Within r2SCAN, V5Mn6Ga (C2/m, no. 12) (remark: doubtful) is found to have a lattice constant a of 7.316 Å, a lattice constant b of 12.70 Å and a lattice constant c of 4.234 Å.
Ta2CrFeRu2 (C2/m, no. 12) was studied in PBEsol, where its mean distance from Fe to its 12 nearest neighbours equals 2.674 Å and its mean distance from Ru to its 12 nearest neighbours equals 2.676 Å.
CsIBr2 (cesium dibromoiodate(I)) (R-3m, no. 166) was studied in PBEsol, where its volume equals 38.4 Å³ per atom.
A Cd atom occupying an In lattice site (CdIn) in U2Ir2In (P4/mbm, no. 127) (1 in 6) was studied in PET-OMat-S (machine-learned potential), where its substitution energy equals 0.50 eV.
The neutral Eu vacancy (VEu) in EuZn (P4/mmm, no. 123) (32-atom cell, Zn-rich) was studied in PBEsol, where its formation energy equals 1.70 eV.
Within PBEsol, the (101) face of Mg4Pd5Au (P4/mmm, no. 123) (12.6 Å film) is found to have a density of states within about 0.2 eV of the Fermi level of 0.315 states/eV per atom.
Within PET-OMat-S+D3(BJ) (machine-learned potential), Li2UBr6 (C2/m) is found to have a formation energy of -1.65 eV per atom.
Within PBEsol, the (11-20) face of NiCuAl2 (R3m, no. 160) (5.5 Å film) is found to have a surface energy of 1.50 J/m².
Within r2SCAN, an Ag atom occupying a Fe lattice site (AgFe) (site 2 of 5) in Fe5Co2Ni (R3m, no. 160) (1 in 20) is found to have a density of states within about 0.4 eV of the Fermi level of 0.617 states/eV per atom, a spin polarisation near the Fermi level of -53.97 %, a net spin moment of the cell of 71.38 μB and a largest spin moment on one atom of 3.027 μB.
The neutral Y vacancy (VY) in YRh2GaSi (P4/nmm, no. 129) (30-atom cell) was studied in r2SCAN, where its density of states within about 0.4 eV of the Fermi level equals 0.471 states/eV per atom.
The (11-20) face of NiAgCu3 (R3m, no. 160) (5.2 Å film) was studied in r2SCAN, where its mean distance to the nearest neighbour equals 2.434 Å, its distance between the film's outermost nuclei equals 4.411 Å and its shortest distance between two atoms equals 2.328 Å.
A sheet of TaNiTe2 (Pmna) (2 layers) was studied in r2SCAN+rVV10, where its cleavage energy equals 0.40 J/m².
A neutral Pt-on-Se antisite (site 1 of 4) in VPt3Se8 (P2/m) (24-atom cell) was studied in rVV10, where its density of states within about 0.4 eV of the Fermi level equals 0.437 states/eV per atom, its spin polarisation near the Fermi level equals 40.29 %, its net spin moment of the cell equals 2.801 μB and its largest spin moment on one atom equals 1.608 μB.
A neutral Nb antisite on the Ta site (NbTa) (site 2 of 2) in TaNbAsP (Pc, no. 7) (32-atom cell) was studied in r2SCAN, where its calculated gap between filled and empty levels equals 0.000 eV.
The (11-20) face of HfTi3C2As2 (P3m1, no. 156) (6.4 Å film) was studied in PBEsol, where its density of states within about 0.2 eV of the Fermi level equals 0.572 states/eV per atom.
The (100) face of IrRh3 (I4/mmm, no. 139) (9.5 Å film) was studied in r2SCAN, where its surface energy equals 2.80 J/m².